DFT results

non-crystalline SiO₂ of normal mass density from a bond-switching simulation, one H2 molecule, most favorable site in one cell, center to nearest glass atom 2.99 Å before insertion, shortest contact after insertion 2.64 Å for H–O, no thermal motion by r2SCAN+rVV10 (remark: the glass is a bond-switching model) => net AIM charge on the molecule 0.00 e, internuclear distance of the molecule's bond 0.747 Å, largest shift in position of a host atom 0.03 Å, energy cost of deforming the glass 0.00 eV
otherwise H-covered 4H-SiC(0001), reaction Al(CH3)3(g) → Al(CH3)2* + CH3* (dissociative adsorption) at two neighbouring top atoms (bare Si and bare Si), periodic surface cell, 0.98 nm² by r2SCAN+rVV10 (remark: not checked against measurements; its electronic state is in doubt) => E_ads of the unreacted molecule (negative = bound) -0.47 eV, product energy referenced to the separated reactants -3.29 eV
Rh(CH₃NC(CH₃)NCH₂)* → Rh* + CH₃NC(CH₃)NCH₂* on Rh(111) by rev-vdW-DF2 (remark: this method puts whole depositions too far uphill) => reaction energy with each species adsorbed separately 0.02 eV
low-density amorphous InGaZnO₄ (4.75 g/cm³), O atom (bonded to 1 Ga and 2 Zn at 1.80 to 2.01 Å), undefected host, quenched structure no. 6 by r2SCAN (remark: such values missed their lab check; a learned potential made the glass) => C_Q (e²qQ/h) of ¹⁷O 4.03 MHz, asymmetry parameter of the nuclear quadrupole interaction 0.47
hydroxylated monoclinic ZrO2(-111), with 4.5 bridging OH per nm², carrying the product of O-H* + RuCp2 → O-Ru(C5H5)* + CpH, reaction Ru(C5H5)* + H2 → RuH* + CpH, 1.33 nm² cell, gas at 10 Pa by transition-state theory on rev-vdW-DF2//r2SCAN+rVV10 (remark: not checked against measurements; a lower path may exist; the precursor's own reaction is doubtful; the product can fall back, so it assumes a further step that takes 1 s; with estimated vibrations) => log10 of the net turnover frequency in s⁻¹ at 150 °C, neglecting competing reactions -23.1, log10 of the net turnover frequency in s⁻¹ at 250 °C, neglecting competing reactions -18.1, log10 of the net turnover frequency in s⁻¹ at 350 °C, neglecting competing reactions -14.9, log10 of the net turnover frequency in s⁻¹ at 450 °C, neglecting competing reactions -13.8
Nb-doped InGaZnO₄ (R3m, 25% of Zn sites substituted, 3.1×10²¹ cm⁻³), gallium and zinc occupying different crystal layers, neutral dopant superlattice, r2SCAN cell parameters of the undoped host, SOC excluded by TASK on r2SCAN geometries (remark: the same calculation in HSE06 missed its lab check) => calculated band gap change of the undoped host at the same electron concentration in a jellium background -0.074 eV, upward shift of the absorption onset energy (pristine host, same electron density, uniform neutralising background) 1.866 eV, m*_opt (undoped host + jellium, same electron concentration) 0.649 m0, bare plasma frequency ω_p of the dopant-free host with equally many electrons in jellium 2.55 eV
WN (tungsten mononitride) [#221], Agᵢ migration by HSE06 on r2SCAN geometries (remark: not checked against measurements; a hybrid on so coarse a k-mesh is unreliable in a metal) => migration energy for three-dimensional diffusion 4.38 eV
decomposition of adsorbed CH₃NC(CH₃)(O)NCH₃ to adsorbed CH₃NC(CH₃)O and adsorbed CH₃N on the Ru(101̄1) surface by RPBE//rev-vdW-DF2 (remark: not checked against measurements) => reaction energy with each species adsorbed separately -1.51 eV